MoSi2 in I4/mmm, Na migration by the interstitial mechanism by PBEsol on r²SCAN geometries (remark: not checked against measurements; may not be converged with the cell's size) -> solution energy at the highest saddle point, relative to bulk Na 9.77 eV